First-principles data

Crystal  Symmetry  Case  Functional  Remark  Smallest-magnitude principal value of the ⁶⁹Ga hyperfine tensor [MHz]  Intermediate-magnitude principal value of the ⁶⁹Ga hyperfine tensor [MHz]  Largest-magnitude principal value of the ⁶⁹Ga hyperfine tensor [MHz]
wurtzite gallium(III) nitride  P6_3mc, #186  K-for-Ga substitution (KGa), charge -1, spin 1/2, about Cs symmetry, nucleus: Ga with 4 N at 1.94 to 1.95 Å, 3.27 Å from the atom with the most spin  HSE06  the isotropic part lacks core polarization  -4.34  -5.68  -6.27